Within DFT (r2SCAN), an O atom (bonded to 2 In, 1 Ga and 1 Zn; 3.74 Å from the defect) at interstitial H (charge +1; as a hydroxyl; nearest metals In at 2.5 Å, In at 2.7 Å, In at 2.7 Å, Ga at 2.7 Å and Ga at 2.8 Å) in amorphous InGaZnO4 (remark: such values missed their lab check; a learned potential made the glass) is found to have a ¹⁷O quadrupole coupling constant (C_Q) of 1.79 MHz and an electric field gradient asymmetry parameter of 0.43.